DFT results

The reaction BH* → B* + H* (decomposition of an adsorbed fragment; the group's H moves to a surface Ge atom that is two bonds from its site) bridging the two atoms of one dimer (Ge and Ge) on otherwise clean Si(001)-(2×1) with a Ge top layer (2.36 nm² cell) was studied in r2SCAN+rVV10 (remark: other bonds change too), where its zero-point energy correction to the reaction energy equals -0.04 eV.
The reaction Cl* + H* → HCl(g) (recombinative desorption) at two top atoms that surface each other across a trough (Ga-Cl and N-H) on otherwise clean GaN(10-10) (1.32 nm² cell) was studied in r2SCAN+rVV10, where its zero-point vibrational energy (ZPVE) correction to the reaction energy for forming the separated products equals -0.16 eV.
Within r2SCAN+rVV10, the etch step (*O)3Zr(OH) + HF(g) → (*O)3ZrF + H2O(g) (HF replacing OH; Zr in place of the reacting Si atom) on (101)-oriented α-cristobalite SiO2 with 4.9 single surface silanol groups per square nanometer (1.63 nm² cell) is found to have a ZPE contribution to the overall reaction energy (reactants and products both separated) of 0.02 eV.
The reaction 2 P (top layer) → P2(g) + a dimer vacancy (desorption of a group V dimer) at the two atoms of one dimer (bare P and bare P) on clean Si(001)-(2×1) surface with P as the topmost atomic layer (2.36 nm² cell) was studied in r2SCAN+rVV10 (remark: for the first to leave a perfect terrace), where its zero-point vibrational energy (ZPVE) correction to the reaction energy for forming the separated products equals -0.08 eV.
The reaction Al-O + HF → Al-F + H-O of one molecule with one Al-O bond in amorphous phase of Al2SiO5 (at one 1.7 Å bond picked for a low transition state and for a low product, with the attacked Al bonded to 4 O, and the leaving O to 2 Al at an angle of 126° to the bond) was studied in r2SCAN+rVV10 (remark: a learned potential made the glass; other bonds change too; the molecule falls apart with no barrier; the attacked bond doesn't fully break), where its ZPE correction to ΔE_rxn (relative to the separated gas molecule and glass) equals 0.11 eV.
Within r2SCAN+rVV10, the reaction O-H* + SiH2Cl2 → O-SiH2Cl* + HCl (first ligand exchange) on hydroxylated wurtzite ZnO(0001) with 5.6 bridging OH/nm² (1.08 nm² cell) (remark: other bonds change too; the polar slab has an unscreened field) is found to have a ΔE_ZPE of the overall reaction, from separated reactants to separated products of -0.08 eV.
The etch step (*N)2(*NH)Si(NH2) + H2O(g) → (*N)(*NH)Si(NH2)(OH) + *NH (H2O breaking the Si-N back bond (to *N)) on amorphous Si3N4 functionalized with NH2 (4.3/nm²) and NH (4.3/nm²) (at the Si that starts bonded to N at 1.71, N at 1.71, N at 1.81 and N at 1.85 Å, whose 1.85 Å bond breaks, 1.16 nm² cell) was studied in r2SCAN+rVV10 (remark: its edge-sharing tetrahedra may be unusually reactive; one patch of a glass that a learned potential made; one site of one small amorphous model; the surface is metastable, as it has a lower form), where its zero-point energy correction to the reaction energy relative to the separated reactants equals 0.15 eV.
The ligand transfer F* + Hhfac → hfac* + HF, which hands hfac to a top Mg atom (originally bonded to 5 F) on (110) facet of MgF2 (1.58 nm² cell) was studied in r2SCAN+rVV10 (remark: the product has a lower form), where its zero-point contribution to the reaction energy with reactants and products both at infinite separation equals -0.11 eV.
The ligand transfer O* + MoF6 → O-MoF5* + F*, which hands F to a top Al atom (originally bonded to 3 O) on bare α-Al2O3(0001) (1.37 nm² cell) was studied in r2SCAN+rVV10 (remark: other bonds change too), where its ZPE correction to the reaction energy (separated reactants → product) equals 0.01 eV.
The reaction Cl* + H* → HCl(g) (recombinative desorption) at an atom of a step's edge and a top atom bonded to it (Si-Cl and C-H) on 4H-polytype SiC, (000-1) surface with bilayer steps, remaining dangling bonds terminated by H (2.62 nm² cell) was studied in r2SCAN+rVV10, where its zero-point vibrational energy (ZPVE) correction to the reaction energy for forming the separated products equals -0.16 eV.
Within r2SCAN+rVV10, the reaction In-O + H2O → In-OH + H-O of one molecule with one In-O bond in amorphous phase of InGaZnO4 (at one 2.27 Å bond picked as typical, with the attacked In bonded to 6 O, and the leaving O to 2 Ga, 1 Zn and 1 In at angles of 95°, 96° and 96° to the bond) (remark: a learned potential made the glass; other bonds change too; the attacked bond doesn't fully break) is found to have a ZPE correction to ΔE_rxn (relative to the separated gas molecule and glass) of 0.09 eV.
The etch step *Ir + *Br → IrBr(g) (the Ir is an adatom, and takes Br from the terrace) on Ir(111) with a terrace Br coverage of 1.0 nm⁻² (1.02 nm² cell) was studied in r2SCAN+rVV10 (remark: the open-shell product is less sure), where its zero-point energy correction to the reaction energy, products separated equals -0.02 eV.
Within r2SCAN+rVV10, the reaction HfCl3* → HfCl2* + Cl* (further dissociation; following HfCl4 → HfCl3* + Cl*; the grafted Hf is bonded to two Si of the surface) on bare Si(100)-p(2×2), buckled-dimer reconstruction (1.18 nm² cell) is found to have a zero-point energy correction to the reaction energy of 0.02 eV.
The etch step F2(g) → F (on 1 O and 2 Ti) + F (on 1 Ti) (F2 breaking its F-F bond) on bare anatase TiO2(001) (1.28 nm² cell) was studied in r2SCAN+rVV10, where its ZPE correction to the reaction energy (separated reactants → product) equals 0.05 eV.
Within r2SCAN+rVV10, the reaction O-H* + Hf(NMe2)4 → O-Hf(NMe2)3* + HNMe2 (first ligand exchange) on hydroxylated ZrO2 (monoclinic) (001), 7.5 bridging OH/nm^2 (1.07 nm² cell) is found to have a ΔE_ZPE of the overall reaction, from separated reactants to separated products of 0.01 eV.
Within r2SCAN+rVV10, the ligand transfer F* + AlCl(CH3)2 → Cl* + AlF(CH3)2, which hands Cl to a top In atom (originally bonded to 6 F) on (01-12) facet of InF3 (1.17 nm² cell) (remark: other bonds change too) is found to have a zero-point contribution to the reaction energy with reactants and products both at infinite separation of 0.00 eV.
The reaction Al-N + H2 → Al-H + H-N of one molecule with one Al-N bond in amorphous phase of AlN (at one 2.06 Å bond picked as typical, with the attacked Al bonded to 4 N, and the leaving N to 5 Al at angles of 90°, 96°, 110° and 154° to the bond) was studied in r2SCAN+rVV10 (remark: a learned potential made the glass; other bonds change too; the molecule falls apart with no barrier; includes a lasting rearrangement of the glass), where its ZPE correction to ΔE_rxn (relative to the separated gas molecule and glass) equals 0.30 eV.
Within r2SCAN+rVV10, the reaction MoF6 → MoF5* + F* (dissociative adsorption) on bare monoclinic HfO2(-111) (1.31 nm² cell) (remark: a further reaction gives a lower product) is found to have a ZPE correction to the reaction energy, separated reactants → product of 0.03 eV.
The reaction SiHSiH3(g) + H* → SiH2(SiH3)* (insertion in a surface bond) at a surface Ge atom on (111) face of germanium capped with hydrogen atoms (1.25 nm² cell) was studied in r2SCAN+rVV10 (remark: a structure isn't fully relaxed), where its ZPE correction to the reaction energy, separated reactants → product equals 0.13 eV.
Within r2SCAN+rVV10, the reaction Ta-N + HF → Ta-F + H-N of one molecule with one Ta-N bond in amorphous phase of Ta3N5 (at one 2.07 Å bond picked as typical, with the attacked Ta bonded to 5 N, and the leaving N to 3 Ta at angles of 103° and 121° to the bond) (remark: a learned potential made the glass; other bonds change too; the molecule splits at another bond first; the attacked bond doesn't fully break) is found to have a ZPE correction to ΔE_rxn (relative to the separated gas molecule and glass) of 0.09 eV.
Within r2SCAN+rVV10, the reaction SiH3(NiPr2) → SiH3* + NiPr2* (dissociative adsorption) on clean (111) surface of Rh (0.99 nm² cell) (remark: crowded by its periodic images; other bonds change too; r2SCAN+rVV10's magnetism here may be an artefact) is found to have a ZPE correction to the reaction energy, separated reactants → product of -0.22 eV.
Within r2SCAN+rVV10, the reaction OH* + CF3COOH → O2CCF3* + H2O (surface group's replacement) on hydroxylated bixbyite In2O3(111) (3.4 bridging OH nm⁻²) (1.78 nm² cell) (remark: the product isn't quite the equation's) is found to have a ΔE_ZPE of the overall reaction, from separated reactants to separated products of -0.08 eV.
Within r2SCAN+rVV10, the reaction Si-O + H2O → Si-OH + H-O of one molecule with one Si-O bond in amorphous phase of Si2N2O (at one 1.64 Å bond picked as typical, with the attacked Si bonded to 1 O and 3 N, and the leaving O to 2 Si at an angle of 114° to the bond) (remark: a learned potential made the glass; other bonds change too; the attacked bond doesn't fully break) is found to have a ZPE correction to ΔE_rxn (relative to the separated gas molecule and glass) of 0.12 eV.
Within r2SCAN+rVV10, the reaction 2 Sb (top layer) → Sb2(g) + a dimer vacancy (desorption of a group V dimer) at the two atoms of one dimer (bare Sb and bare Sb) on 2×1-reconstructed clean Si(001) (2.36 nm² cell) (remark: its electronic state is in doubt) is found to have a zero-point vibrational energy (ZPVE) correction to the reaction energy for forming the separated products of -0.10 eV.